{"compound": "strontium metaborate (SrB2O4)", "space_group": "No. 14", "method": "HSE06", "calculated energy gap [eV]": 8.22}
{"compound": "K2O8P2Zr", "space_group": "No. 147", "method": "HSE06", "calculated energy gap [eV]": 6.63}
{"compound": "K3C6O2N8H", "space_group": "C2/c", "method": "HSE06", "calculated energy gap [eV]": 4.15}
{"compound": "AlKSe2", "space_group": "No. 140", "method": "HSE06", "calculated energy gap [eV]": 3.89}